DFT results

Q: What does PBEsol on HSE06 geometries give for the (V<sub>In</sub> + N<sub>P</sub>) complex in ZB indium phosphide (charge -2, spin 1/2, about Cs symmetry, nucleus: In with 4 P at 2.55 to 2.58 Å, 2.55 Å from the atom with the most spin)?
A: The Voronoi atomic spin population ρ is 0.005 electrons.

Q: What does r2SCAN give for the (Li<sub>Ga</sub> + B<sub>Ga</sub>) complex in wurtzite gallium nitride (charge -1, C1 symmetry, local vibrational mode: the 4th highest of 9, in a phonon gap)?
A: The fraction of the mode's kinetic energy on one N atom 1.65 Å from the defect B atom is 0.25, the fraction of the mode's kinetic energy on one N atom 1.60 Å from the defect B atom is 0.22, the fraction of the mode's kinetic energy on one N atom 1.66 Å from the defect B atom is 0.14, the KE(defect B)/KE(mode) is 0.13 and the fraction of the mode's kinetic energy on one N atom 1.67 Å from the defect B atom is 0.12.

Task: estimate the HSE06-D3//r²SCAN+rVV10 result for iPrOH adsorbed on hydroxylated monoclinic HfO2(-111), with 2.3 terminal OH, 2.3 bridging OH and 2.3 H2O per nm² (coverage 0.76 per nm², intact) (remark: not checked against measurements).
Answer: E<sub>ads</sub> (negative for stable adsorption) -1.26 eV

Q: What does r²SCAN+rVV10 give for (Be, Ti) co-doped layered hexagonal AlN with 12.5% Be and 12.5% Ti on the cation sites, layers held flat (cell and ions relaxed to zero stress, single Al<sub>36</sub>Be<sub>6</sub>Ti<sub>6</sub>N<sub>48</sub> SQS cell) (remark: not checked against measurements)?
A: The energy above the wurtzite phase is 146.7 meV per formula unit.